Computed values

| compound | space group | theory | remark | formation energy [eV/atom] |
|---|---|---|---|---|
| cubic Be4Te3O | P-43m, No. 215 | DFT-PBEsol | - | -0.6 |
| tetragonal LuZnAsO | P4/nmm, No. 129 | DFT-PBEsol | - | -1.8 |
| monoclinic titanium bismuth oxide (Ti2Bi5O12) | C2/m, No. 12 | r2SCAN+rVV10 | - | -1.9 |
| tetragonal Sc3ZrSn2 intermetallic | P-4m2, No. 115 | DFT-PBEsol | - | -0.6 |
| tetragonal Hg5S2SeTe2 | I-4m2, No. 119 | DFT-HSE06 | doubtful: it includes the strain energy of another functional's geometry | -0.3 |
| orthorhombic rubidium sodium hafnium telluride (Rb2Na2HfTe4) | C222, No. 21 | rev-vdW-DF2 | - | -0.9 |
| Cs4Au2PAs | Amm2 | r2SCAN+D4 | doubtful: it includes the strain energy of another functional's geometry | -0.6 |
| tetragonal silver gallium aluminum oxide (Ag2GaAlO4) | I-4, No. 82 | DFT-PBEsol | - | -1.5 |
| cubic strontium lutetium iron oxide (Sr2LuFeO6) | Fm-3m, No. 225 | DFT-HSE06 | not the ground state | -2.5 |
| monoclinic cesium rubidium aluminum sulfide (CsRbAl2S4) | C2, No. 5 | PET-MAD-S 1.6 (machine-learned potential) | - | -1.6 |
| rhombohedral InSiTe3 | R-3, No. 148 | vdW-DF3-opt1 | - | -0.2 |
| tetragonal CdPdAu6 intermetallic | I4/mmm, No. 139 | DFT-r2SCAN | - | -0.1 |
| TaPd2Cu | I4/mmm | PET-OMat-S (machine-learned potential) | - | -0.3 |
| cubic InNbCu4 intermetallic | F-43m, No. 216 | DFT-HSE06 | - | 0.1 |
| ScPdAg | I4mm | DFT-r2SCAN | - | -0.6 |
| orthorhombic WPdNi intermetallic | Cmcm, No. 63 | PET-OMat-S (machine-learned potential) | - | -0.1 |
| tetragonal magnesium zinc cadmium oxide (Mg2ZnCdO4) | I-4, No. 82 | DFT-PBEsol | - | -1.9 |
| tetragonal As2O2Se | I4/mmm, No. 139 | DFT-r2SCAN | doubtful | -0.4 |
| orthorhombic MgAuZn intermetallic | Imma, No. 74 | optB86b-vdW | - | -0.4 |
| orthorhombic Nb6CN5 | Amm2, No. 38 | optB88-vdW | doubtful: it includes the strain energy of another functional's geometry | -1.2 |
| hexagonal WPd3 intermetallic | P6_3/mmc, No. 194 | MACE-MPA-0 (machine-learned potential) | - | 0.0 |
| orthorhombic ordered Sn0.2Si0.8C | Imm2, No. 44 | DFT (LDA) | doubtful: it includes the strain energy of another functional's geometry | 0.0 |
| orthorhombic barium calcium cadmium phosphide (BaCaCdP2) | Cmc2_1, No. 36 | DFT-PBEsol | - | -1.0 |
| tetragonal magnesium chromium oxide (MgCrO2) | P4/mmm, No. 123 | BLYP | not the ground state | -2.1 |
| orthorhombic SrInAlTe2Se2 | Pnc2, No. 30 | AM05 | doubtful: it includes the strain energy of another functional's geometry | -0.9 |
| tetragonal HfV2Ga4 intermetallic | I4/mmm, No. 139 | DFT-HSE06 | - | -0.4 |
| trigonal Pt2CuGa2 intermetallic | P-3m1, No. 164 | RPA@r2SCAN | - | -0.5 |
| orthorhombic Cu2POF5 | Imm2, No. 44 | DFT-r2SCAN | doubtful: it relaxed to a cell whose proportions differ from the given one's by over 8% | -1.9 |
| In3AlN4 | R3m | PET-MAD-S 1.6 (machine-learned potential) | - | -0.4 |
| orthorhombic InGaS2Se | Cmc2_1, No. 36 | rVV10 | - | -0.7 |
| HgHf2Ti | P4/mmm | r2SCAN+SOC | - | -0.1 |
| trigonal HfSnS2Te2 | P3m1, No. 156 | rev-vdW-DF2 | - | -0.7 |